First-principles data

HSE06 ΔSCF on r2SCAN+rVV10 geometries run on α-cristobalite SiO2(101) surface with 2.4 OSi(CH3)3 and 2.4 OH groups per nm², C atom (in a molecule with no bond to the surface; bonded to H, 2 C and Hf; one of 8 alike) of intact adsorbed Hf(MeCp)2Me(OMe), coverage 0.61 per nm² (remark: its lab check passed, but had no case like this; one of several forms of this termination) finished: C 1s binding energy (referenced to the vacuum level of the adsorbate-free surface, calibrated to one measured line) = 289.08 eV